Formula & Space group & Case & Method & Remark & Isotropic ¹⁰³Rh hyperfine coupling a [MHz] & Axial ¹⁰³Rh hyperfine coupling b (A∥ = a + 2b) [MHz] \\
\hline
4H-silicon carbide & P6₃mc & Rhᵢ, 4H polytype, charge +1, spin 1, about C3v symmetry, nucleus: Rh with 6 Si at 2.17 to 2.58 Å and 6 C at 2.18 to 2.33 Å, part of the defect and with the most spin & r2SCAN on HSE06 geometries & transition-metal guests' couplings missed their lab check; the ground state is unsure; the orbital term is left out, and may be large & 54.3 & 0.49 \\
rutile TiO2 & P42/mnm & Rh on Ti's site, charge +1, spin 1, about Cs symmetry, nucleus: Rh with 6 O at 1.82 to 1.99 Å, part of the defect and with the most spin & r2SCAN on HSE06 geometries & transition-metal guests' couplings missed their lab check; the orbital term is left out, and may be large & 33.8 & -9.03 \\